r2SCAN + T-matrix and Boltzmann transport run on wurtzite InN (P63mc), C at the In position, q = +1, C relaxed off-site, no electron–phonon scattering, defect density 1e20 cm⁻³ (remark: this method missed its lab check on dopants that give free carriers; the defect's scattering is probably a little low) finished: ⟨τph-def⁻¹⟩ at 0.5 THz = 0.21 ns⁻¹, ⟨τph-def⁻¹⟩ at 1 THz = 6.5 ns⁻¹, ⟨τph-def⁻¹⟩ at 1.5 THz = 110 ns⁻¹, ⟨τph-def⁻¹⟩ at 2 THz = 61 ns⁻¹, ⟨τph-def⁻¹⟩ at 3 THz = 96 ns⁻¹, ⟨τph-def⁻¹⟩ at 4 THz = 110 ns⁻¹
PBEsol (partly with r2SCAN force constants) + T-matrix and Boltzmann transport run on diamond-cubic Ge (Fd-3m), Te on Ge's site, neutral, 1e20 defects/cm³ (remark: the same calculation in r2SCAN missed its lab check; from a small supercell, whose images affect the defect strongly; the host's gap nearly or wholly closes in this functional; the force constants are rough) finished: ⟨τph-def⁻¹⟩ at 0.5 THz = 0.075 ns⁻¹, ⟨τph-def⁻¹⟩ at 1 THz = 1.3 ns⁻¹, ⟨τph-def⁻¹⟩ at 1.5 THz = 18 ns⁻¹, ⟨τph-def⁻¹⟩ at 2 THz = 53 ns⁻¹, ⟨τph-def⁻¹⟩ at 3 THz = 36 ns⁻¹, ⟨τph-def⁻¹⟩ at 4 THz = 36 ns⁻¹
r2SCAN + T-matrix and Boltzmann transport run on cubic In2O3, Na interstitial defect, [defect] = 1×10²⁰ cm⁻³, q = +1, ignoring scattering from mobile carriers (remark: this method missed its lab check on dopants that give free carriers; the defect's scattering is probably a little low) finished: ⟨τph-def⁻¹⟩ at 0.5 THz = 0.014 ns⁻¹, ⟨τph-def⁻¹⟩ at 1 THz = 0.25 ns⁻¹, ⟨τph-def⁻¹⟩ at 1.5 THz = 1.5 ns⁻¹, ⟨τph-def⁻¹⟩ at 2 THz = 5.9 ns⁻¹, ⟨τph-def⁻¹⟩ at 3 THz = 50 ns⁻¹, ⟨τph-def⁻¹⟩ at 4 THz = 66 ns⁻¹
PBEsol (partly with r2SCAN force constants) + T-matrix and Boltzmann transport run on ZnInGaO4 (R3m), Sb at the Ga position, modeled as ordered, uncharged defects at 1E20/cm³ (remark: the same calculation in r2SCAN missed its lab check; the real, disordered material conducts heat much less well) finished: ⟨τph-def⁻¹⟩ at 0.5 THz = 0.11 ns⁻¹, ⟨τph-def⁻¹⟩ at 1 THz = 4.2 ns⁻¹
r2SCAN + T-matrix and Boltzmann transport run on 4H-SiC (P63mc), Cd at the C position, 4H, C(h) site, neutral charge state, 2 unpaired electrons, defect concentration 1×10²⁰ cm⁻³ (remark: this method missed its lab check; leaves out scattering by the defect's spin or reorientation) finished: ⟨τph-def⁻¹⟩ at 2 THz = 5.0 ns⁻¹, ⟨τph-def⁻¹⟩ at 3 THz = 640 ns⁻¹, ⟨τph-def⁻¹⟩ at 4 THz = 76 ns⁻¹, ⟨τph-def⁻¹⟩ at 6 THz = 130 ns⁻¹, ⟨τph-def⁻¹⟩ at 8 THz = 200 ns⁻¹, ⟨τph-def⁻¹⟩ at 12 THz = 160 ns⁻¹
PBEsol (partly with r2SCAN force constants) + T-matrix and Boltzmann transport run on cubic diamond (C), Mg interstitial defect, [defect] = 1×10²⁰ cm⁻³, q = -2, ignoring scattering from mobile carriers (remark: the same calculation in r2SCAN missed its lab check on dopants that give free carriers; from a small supercell, whose images affect the defect strongly) finished: ⟨τph-def⁻¹⟩ at 4 THz = 2.4 ns⁻¹, ⟨τph-def⁻¹⟩ at 6 THz = 29 ns⁻¹, ⟨τph-def⁻¹⟩ at 8 THz = 330 ns⁻¹, ⟨τph-def⁻¹⟩ at 12 THz = 220 ns⁻¹, ⟨τph-def⁻¹⟩ at 16 THz = 220 ns⁻¹, ⟨τph-def⁻¹⟩ at 24 THz = 200 ns⁻¹
HSE06 (partly with r2SCAN force constants) + T-matrix and Boltzmann transport run on zinc-blende GeSi, Au at the Si position, ordered model, q = +1, n_def = 1×10²⁰ cm⁻³, without phonon-carrier scattering (remark: the same calculation in r2SCAN missed its lab check on dopants that give free carriers; rough, as its electronic state depends on the k-points; the real, disordered material conducts heat much less well; rough, as an atom is too loosely held to be harmonic; the force constants are rough) finished: ⟨τph-def⁻¹⟩ at 0.5 THz = 13 ns⁻¹, ⟨τph-def⁻¹⟩ at 1 THz = 180 ns⁻¹, ⟨τph-def⁻¹⟩ at 1.5 THz = 100 ns⁻¹, ⟨τph-def⁻¹⟩ at 2 THz = 230 ns⁻¹, ⟨τph-def⁻¹⟩ at 3 THz = 100 ns⁻¹, ⟨τph-def⁻¹⟩ at 4 THz = 110 ns⁻¹
r2SCAN + T-matrix and Boltzmann transport run on wurtzite ZnO, B at the O position, q = +3, B relaxed off-site to a vacancy–interstitial-like geometry, no electron–phonon scattering, defect density 1e20 cm⁻³ (remark: this method missed its lab check on dopants that give free carriers; the defect's scattering is probably a little low; the longest shear waves are probably too slow) finished: ⟨τph-def⁻¹⟩ at 0.5 THz = 0.42 ns⁻¹, ⟨τph-def⁻¹⟩ at 1 THz = 5.7 ns⁻¹
HSE06 (partly with r2SCAN force constants) + T-matrix and Boltzmann transport run on β-Ga2O3 (C2/m), C on O's site, threefold (two tetrahedral Ga neighbors) O site, charge -1, 1 unpaired electron, no free-carrier scattering, 1e20 defects/cm³ (remark: the same calculation in r2SCAN missed its lab check on dopants that give free carriers; the defect's scattering is probably a little low; leaves out scattering by the defect's spin or reorientation; the longest shear waves are probably too slow) finished: ⟨τph-def⁻¹⟩ at 1 THz = 0.086 ns⁻¹
PBEsol (partly with r2SCAN force constants) + T-matrix and Boltzmann transport run on zinc-blende ZnTe, P at the Te position, [defect] = 1×10²⁰ cm⁻³, q = -1, ignoring scattering from mobile carriers (remark: the same calculation in r2SCAN missed its lab check on dopants that give free carriers; the defect's scattering is probably a little low) finished: ⟨τph-def⁻¹⟩ at 0.5 THz = 0.073 ns⁻¹, ⟨τph-def⁻¹⟩ at 1 THz = 1.7 ns⁻¹, ⟨τph-def⁻¹⟩ at 1.5 THz = 15 ns⁻¹, ⟨τph-def⁻¹⟩ at 2 THz = 47 ns⁻¹
PBEsol (partly with r2SCAN force constants) + T-matrix and Boltzmann transport run on zinc-blende GaSb (F-43m), N on Sb's site, neutral, 1e20 defects/cm³ (remark: the same calculation in r2SCAN missed its lab check; the host's gap nearly or wholly closes in this functional; sensitive to a small gap between the defect's levels) finished: ⟨τph-def⁻¹⟩ at 0.5 THz = 0.058 ns⁻¹, ⟨τph-def⁻¹⟩ at 1 THz = 1.6 ns⁻¹, ⟨τph-def⁻¹⟩ at 1.5 THz = 38 ns⁻¹, ⟨τph-def⁻¹⟩ at 2 THz = 100 ns⁻¹, ⟨τph-def⁻¹⟩ at 3 THz = 29 ns⁻¹
r2SCAN + T-matrix and Boltzmann transport run on alpha-Al2O3 (R-3c), Se on O's site, charge +4, Se relaxed off the site, like an interstitial beside a vacancy, no free-carrier scattering, 1e20 defects/cm³ (remark: this method missed its lab check on dopants that give free carriers; the defect's scattering is probably a little low) finished: ⟨τph-def⁻¹⟩ at 2 THz = 3.9 ns⁻¹, ⟨τph-def⁻¹⟩ at 3 THz = 54 ns⁻¹, ⟨τph-def⁻¹⟩ at 4 THz = 190 ns⁻¹, ⟨τph-def⁻¹⟩ at 6 THz = 400 ns⁻¹, ⟨τph-def⁻¹⟩ at 8 THz = 370 ns⁻¹, ⟨τph-def⁻¹⟩ at 12 THz = 300 ns⁻¹
r2SCAN + T-matrix and Boltzmann transport run on cubic GaAs, B interstitial defect, [defect] = 1×10²⁰ cm⁻³, q = -1, ignoring scattering from mobile carriers (remark: this method missed its lab check on dopants that give free carriers; the defect's scattering is probably a little low) finished: ⟨τph-def⁻¹⟩ at 0.5 THz = 0.27 ns⁻¹, ⟨τph-def⁻¹⟩ at 1 THz = 7.7 ns⁻¹, ⟨τph-def⁻¹⟩ at 1.5 THz = 86 ns⁻¹, ⟨τph-def⁻¹⟩ at 2 THz = 110 ns⁻¹, ⟨τph-def⁻¹⟩ at 3 THz = 120 ns⁻¹, ⟨τph-def⁻¹⟩ at 4 THz = 77 ns⁻¹
HSE06 (partly with r2SCAN force constants) + T-matrix and Boltzmann transport run on rutile SnO2, Ga at the Sn position, [defect] = 1×10²⁰ cm⁻³, q = +1, ignoring scattering from mobile carriers (remark: the same calculation in r2SCAN missed its lab check on dopants that give free carriers; the defect's scattering is probably a little low) finished: ⟨τph-def⁻¹⟩ at 1.5 THz = 2.3 ns⁻¹, ⟨τph-def⁻¹⟩ at 2 THz = 8.7 ns⁻¹, ⟨τph-def⁻¹⟩ at 3 THz = 62 ns⁻¹, ⟨τph-def⁻¹⟩ at 4 THz = 70 ns⁻¹, ⟨τph-def⁻¹⟩ at 6 THz = 110 ns⁻¹, ⟨τph-def⁻¹⟩ at 8 THz = 100 ns⁻¹
PBEsol (partly with r2SCAN force constants) + T-matrix and Boltzmann transport run on zinc-blende InP (F-43m), Cl at the P position, uncharged, Cl shifted off its lattice site, akin to an interstitial next to a vacancy, 1E20 defects per cm³ (remark: the same calculation in r2SCAN missed its lab check; rough, as an atom is too loosely held to be harmonic) finished: ⟨τph-def⁻¹⟩ at 0.5 THz = 1.1 ns⁻¹, ⟨τph-def⁻¹⟩ at 1 THz = 120 ns⁻¹, ⟨τph-def⁻¹⟩ at 1.5 THz = 88 ns⁻¹, ⟨τph-def⁻¹⟩ at 2 THz = 86 ns⁻¹, ⟨τph-def⁻¹⟩ at 3 THz = 65 ns⁻¹